MgCdZn2Te4 (11-20) (space group P3m1), 11.0 Å film by LDA → E_vac − E_CBM 3.94 eV
CaSn2Se3 (space group C2/m), (010) surface, 12.7 Å film by r2SCAN+rVV10 → E_vac − E_CBM 4.34 eV
PbS2, thin film exposing the (010) face, about 10 Å thick, with Mn for the outermost Pb by HSE (remark: doubtful) → E_vac − E_CBM 4.60 eV
HBiSe2O6 (space group Cmc2_1), freestanding sheet, 3 layers by HLE16 (remark: doubtful) → E_vac − E_CBM 4.18 eV
K2VCl3F (0 1 0) (space group Immm), 12.2 Å film by HSE (remark: not the ground state) → E_vac − E_CBM 1.39 eV
MgCdZnTe3 (space group Cm), (010) surface, 4.5 Å film by mBEEF → E_vac − E_CBM 3.21 eV
AgTlI2 (1 0 0) (space group I4/mcm), 8.2 Å film by GGA-PBEsol → E_vac − E_CBM 4.29 eV
MgGa2Te4 (space group I-42m), (101) surface, 5.4 Å film by GGA-PBEsol → E_vac − E_CBM 4.28 eV
TiCl2 (space group C2/m), freestanding sheet, 1 layer by EV93 → E_vac − E_CBM 3.93 eV
W2RuSe4 (0 0 1) (space group P-1), 13.4 Å film by r²SCAN → E_vac − E_CBM 4.67 eV
Ag2RuBr6 (space group R-3), freestanding sheet, 1 layer by HSE06+D3(BJ) → E_vac − E_CBM 6.18 eV
ScBiSb2Se6 (space group Cm), sheet, 1 layer by HISS (remark: doubtful) → E_vac − E_CBM 4.35 eV
Ni2P2O7 (space group C2/m), (110) surface, 14.9 Å film by sX-LDA (remark: not the ground state) → E_vac − E_CBM 3.01 eV
HfNH (1 1 0) (space group F-43m), 10.4 Å film by GGA-PBEsol → E_vac − E_CBM 2.67 eV
CaMgP2Se6 (space group R3), freestanding sheet, 4 layers by MGGAC → E_vac − E_CBM 3.88 eV
VOF3 (space group Cmc2_1), freestanding sheet, 2 layers by rVV10 → E_vac − E_CBM 6.87 eV